Calculated properties

As2GeMgO8 (C2/m) / HSE06 (remark: doubtful: two programs disagree under PBEsol) / mean distance from As to its 4 nearest neighbours: 1.687 Å
Pb2SSnTe2 (Cm) / SG4 / volume: 30 Å³/atom
ordered Sr0.5Ca0.5Ag2S2 (C2/m) / PBEsol / volume: 21 Å³/atom
N2Zn (C2/m) / r²SCAN (remark: doubtful) / density: 3.700 g/cm³ / lattice constant c: 6.223 Å
ordered Cs0.5K0.5HS (Pm), +2% (100) biaxial strain / PET-OMat-S (machine-learned potential) / volume: 30 Å³/atom
SrCaZnAs2 (Cmc21), +0.8% biaxial strain in the (100) plane / DD-r2SCANH / calculated band gap: 1.6 eV
Ni10SnSb (C2/m) / LDA (remark: doubtful: it includes the strain energy of another functional's geometry) / energy of formation: 0.0 eV/atom
ordered In0.5Ga0.5As0.5Sb0.5 (Cc) / PET-OMAD-S (machine-learned potential) / energy of formation: -0.2 eV/atom
Fe2CoPb (F-43m) / HSE06 / volume: 16 Å³/atom
ordered GaP0.125As0.75Sb0.125 (R3m) / r²SCAN / lowest optical phonon at the zone centre (negative if imaginary): 31.32 cm⁻¹ / mean lattice thermal conductivity at 300 K: 23.40 W/(m K) / lattice thermal conductivity across the c axis at 300 K: 26.81 W/(m K) / lattice thermal conductivity along the c axis at 300 K: 16.59 W/(m K) / mean lattice thermal conductivity at 300 K with a single isotope of each element: 23.91 W/(m K)
La3Sb2Se2Y (Pm) / PET-OMat-S (machine-learned potential) / bulk modulus: 61 GPa
CuIO6Sr (P312), -0.75% uniaxial deformation along [1-100] / HISS (remark: without LO-TO splitting) / top optical phonon: 781 cm-1